First-principles data

| formula | symmetry | case | method | remark | result |
|---|---|---|---|---|---|
| TaC (tantalum(IV) carbide) | No. 225 | Ti randomly substituted for Ta, 2.9 per 100 lattice sites, or 6% of the Ta sites | PBEsol | - | minimum Ti–Ti nearest-neighbor distance 3.10 Å; shortest Ti–Ta distance 3.09 Å; shortest Ti–C distance 2.18 Å; minimum Ta–Ta nearest-neighbor distance 3.10 Å; shortest Ta–C distance 2.19 Å; minimum C–C nearest-neighbor distance 3.08 Å |
| TiC (titanium(IV) carbide) | No. 225 | vacancies created by randomly removing Ti atoms, 5.8 per 100 lattice sites, or 12% of the Ti sites | PBEsol | many defects may have changed form on relaxing; some light atoms bonded to each other | minimum Ti–Ti nearest-neighbor distance 2.90 Å; shortest Ti–C distance 1.97 Å; minimum C–C nearest-neighbor distance 1.29 Å |